DFT results

Q: What does DSH give for Tl substituting for In (site 1 of 2) in In3GaAl2Sb6 (space group P2) (1 in 6)?
A: The calculated largest gap near E$_{F}$ is 0.773 eV and the calculated electronic gap between occupied and empty levels is 0.773 eV.

Q: What does evGW0@r²SCAN give for neutral Zn$_{\mathrm{Cd}}$ (site 1 of 2) in MgCd$_{2}$Zn$_{3}$S$_{6}$ (space group Cm) (36-atom cell)?
A: The calculated largest gap near E$_{F}$ is 3.233 eV and the calculated electronic gap between occupied and empty levels is 3.233 eV.

Task: estimate the r²SCAN+D3(BJ)-ATM result for Sb$_{\mathrm{As}}$ (site 3 of 3) in ScAs$_{3}$S$_{6}$ (space group P2$_{1}$/m) (1 in 12).
Answer: calculated largest gap near E$_{F}$ 0.834 eV and calculated electronic gap between occupied and empty levels 0.834 eV

Q: What does r²SCAN+D3(BJ) give for neutral Pd$_{\mathrm{Bi}}$ in Ti$_{2}$Pd$_{2}$GaBi (space group I$\bar{4}$2d) (24-atom cell)?
A: The calculated largest gap near E$_{F}$ is 0.297 eV and the calculated electronic gap between occupied and empty levels is 0.000 eV.